We ran scalar-relativistic PBE0 on the isolated neutral P–Re diatomic system (head-on approach along the lowest potential curve found, at the stated c.m. energy) (remark: not checked against measurements) and found that its distance of closest approach (at 1000 eV) is 0.574 Å and its distance of closest approach (at 3000 eV) is 0.4042 Å.
When the isolated neutral Sc–As diatomic system (head-on approach along the lowest potential curve found, at the stated c.m. energy) is calculated with scalar-relativistic r2SCAN (remark: not checked against measurements), the distance of closest approach (at 1 eV) is 1.788 Å, the distance of closest approach (at 3 eV) is 1.706 Å, the distance of closest approach (at 10 eV) is 1.529 Å, the distance of closest approach (at 30 eV) is 1.296 Å, the distance of closest approach (at 100 eV) is 1.021 Å and the distance of closest approach (at 300 eV) is 0.768 Å.
When the isolated neutral Ti–I diatomic system (head-on approach along the lowest potential curve found, at the stated c.m. energy) is calculated with scalar-relativistic MP2 (remark: not checked against measurements), the distance of closest approach (at 30 eV) is 1.450 Å, the distance of closest approach (at 100 eV) is 1.146 Å, the distance of closest approach (at 300 eV) is 0.871 Å, the distance of closest approach (at 1000 eV) is 0.613 Å and the distance of closest approach (at 3000 eV) is 0.4282 Å.
We ran scalar-relativistic CCSD(T) on the isolated neutral Y–Re diatomic system (head-on approach along the lowest potential curve found, at the stated c.m. energy) (remark: not checked against measurements; lacks spin-orbit coupling, which matters here; less sure, as one determinant describes the pair poorly) and found that its distance of closest approach (at 1 eV) is 1.870 Å.
When the isolated neutral H–Co diatomic system (head-on approach along the lowest potential curve found, at the stated c.m. energy) is calculated with scalar-relativistic LDA (remark: not checked against measurements), the distance of closest approach (at 1 eV) is 0.978 Å, the distance of closest approach (at 3 eV) is 0.912 Å, the distance of closest approach (at 10 eV) is 0.772 Å, the distance of closest approach (at 30 eV) is 0.603 Å, the distance of closest approach (at 100 eV) is 0.4215 Å and the distance of closest approach (at 300 eV) is 0.2814 Å.
When the isolated neutral Cl–Sb diatomic system (head-on approach along the lowest potential curve found, at the stated c.m. energy) is calculated with scalar-relativistic r2SCAN (remark: not checked against measurements), the distance of closest approach (at 1 eV) is 1.824 Å, the distance of closest approach (at 3 eV) is 1.751 Å, the distance of closest approach (at 10 eV) is 1.599 Å, the distance of closest approach (at 30 eV) is 1.388 Å, the distance of closest approach (at 100 eV) is 1.096 Å and the distance of closest approach (at 300 eV) is 0.828 Å.
When the isolated neutral H–Cd diatomic system (head-on approach along the lowest potential curve found, at the stated c.m. energy) is calculated with scalar-relativistic MP2 (remark: not checked against measurements), the distance of closest approach (at 1000 eV) is 0.197 Å and the distance of closest approach (at 3000 eV) is 0.1056 Å.
We ran scalar-relativistic PBE0 on an isolated pair of neutral Br and Ta atoms (lowest electronic state found, head-on collision, by centre-of-mass energy) (remark: not checked against measurements) and found that its distance of closest approach (at 300 eV) is 0.915 Å, its distance of closest approach (at 1000 eV) is 0.676 Å and its distance of closest approach (at 3000 eV) is 0.501 Å.
We ran scalar-relativistic Hartree-Fock on the isolated neutral B–Tl diatomic system (head-on approach along the lowest potential curve found, at the stated c.m. energy) (remark: not checked against measurements) and found that its distance of closest approach (at 300 eV) is 0.650 Å, its distance of closest approach (at 1000 eV) is 0.4349 Å and its distance of closest approach (at 3000 eV) is 0.2838 Å.
When the isolated neutral Ge–Os diatomic system (head-on approach along the lowest potential curve found, at the stated c.m. energy) is calculated with scalar-relativistic Hartree-Fock (remark: not checked against measurements), the distance of closest approach (at 300 eV) is 0.898 Å, the distance of closest approach (at 1000 eV) is 0.668 Å and the distance of closest approach (at 3000 eV) is 0.4944 Å.
We ran scalar-relativistic r2SCAN on the isolated neutral Nb–Hf diatomic system (head-on approach along the lowest potential curve found, at the stated c.m. energy) (remark: not checked against measurements) and found that its distance of closest approach (at 300 eV) is 0.931 Å, its distance of closest approach (at 1000 eV) is 0.699 Å and its distance of closest approach (at 3000 eV) is 0.517 Å.
We ran scalar-relativistic ωB97M-V on a free pair of neutral oxygen atoms (head-on approach along the lowest potential curve found, at the stated c.m. energy) (remark: not checked against measurements; the basis may hold a barely bound electron too tightly) and found that its distance of closest approach (at 30 eV) is 0.723 Å.
We ran scalar-relativistic r2SCAN on the isolated neutral Te–Xe diatomic system (head-on approach along the lowest potential curve found, at the stated c.m. energy) (remark: not checked against measurements) and found that its distance of closest approach (at 1000 eV) is 0.750 Å and its distance of closest approach (at 3000 eV) is 0.537 Å.
We ran scalar-relativistic LDA on the isolated neutral Si–La diatomic system (head-on approach along the lowest potential curve found, at the stated c.m. energy) (remark: not checked against measurements) and found that its distance of closest approach (at 1000 eV) is 0.560 Å and its distance of closest approach (at 3000 eV) is 0.3788 Å.
When an isolated pair of neutral C and Re atoms (lowest electronic state found, head-on collision, by centre-of-mass energy) is calculated with scalar-relativistic r2SCAN (remark: not checked against measurements), the distance of closest approach (at 300 eV) is 0.641 Å, the distance of closest approach (at 1000 eV) is 0.4405 Å and the distance of closest approach (at 3000 eV) is 0.2932 Å.
We ran scalar-relativistic LDA on the isolated neutral P–Mn diatomic system (head-on approach along the lowest potential curve found, at the stated c.m. energy) (remark: not checked against measurements) and found that its distance of closest approach (at 1000 eV) is 0.4558 Å and its distance of closest approach (at 3000 eV) is 0.301 Å.
When the isolated neutral K–Mn diatomic system (head-on approach along the lowest potential curve found, at the stated c.m. energy) is calculated with scalar-relativistic CCSD(T) (remark: not checked against measurements), the distance of closest approach (at 3000 eV) is 0.3262 Å.
We ran scalar-relativistic CCSD(T) on the isolated neutral Li–Ga diatomic system (head-on approach along the lowest potential curve found, at the stated c.m. energy) (remark: not checked against measurements) and found that its distance of closest approach (at 1000 eV) is 0.2686 Å and its distance of closest approach (at 3000 eV) is 0.1596 Å.
When the isolated neutral Na–Cd diatomic system (head-on approach along the lowest potential curve found, at the stated c.m. energy) is calculated with scalar-relativistic PBE0 (remark: not checked against measurements), the distance of closest approach (at 1 eV) is 2.267 Å, the distance of closest approach (at 3 eV) is 1.937 Å, the distance of closest approach (at 10 eV) is 1.564 Å, the distance of closest approach (at 30 eV) is 1.270 Å, the distance of closest approach (at 100 eV) is 0.990 Å and the distance of closest approach (at 300 eV) is 0.735 Å.
We ran scalar-relativistic PBE0 on the isolated neutral Cs–Lu diatomic system (head-on approach along the lowest potential curve found, at the stated c.m. energy) (remark: not checked against measurements) and found that its distance of closest approach (at 1 eV) is 2.591 Å, its distance of closest approach (at 3 eV) is 2.304 Å, its distance of closest approach (at 10 eV) is 1.951 Å, its distance of closest approach (at 30 eV) is 1.623 Å, its distance of closest approach (at 100 eV) is 1.283 Å and its distance of closest approach (at 300 eV) is 1.002 Å.
When the isolated neutral He–I diatomic system (head-on approach along the lowest potential curve found, at the stated c.m. energy) is calculated with scalar-relativistic Hartree-Fock (remark: not checked against measurements), the distance of closest approach (at 1000 eV) is 0.2904 Å and the distance of closest approach (at 3000 eV) is 0.1663 Å.
When the isolated neutral H–Au diatomic system (head-on approach along the lowest potential curve found, at the stated c.m. energy) is calculated with scalar-relativistic ωB97M-V (remark: not checked against measurements), the distance of closest approach (at 1 eV) is 1.102 Å, the distance of closest approach (at 3 eV) is 1.040 Å, the distance of closest approach (at 10 eV) is 0.911 Å, the distance of closest approach (at 30 eV) is 0.744 Å, the distance of closest approach (at 100 eV) is 0.545 Å and the distance of closest approach (at 300 eV) is 0.3765 Å.
We ran scalar-relativistic Hartree-Fock on the isolated neutral Al–W diatomic system (head-on approach along the lowest potential curve found, at the stated c.m. energy) (remark: not checked against measurements) and found that its distance of closest approach (at 300 eV) is 0.786 Å, its distance of closest approach (at 1000 eV) is 0.553 Å and its distance of closest approach (at 3000 eV) is 0.384 Å.
We ran scalar-relativistic r2SCAN on the isolated neutral Be–Au diatomic system (head-on approach along the lowest potential curve found, at the stated c.m. energy) (remark: not checked against measurements) and found that its distance of closest approach (at 1000 eV) is 0.3968 Å and its distance of closest approach (at 3000 eV) is 0.254 Å.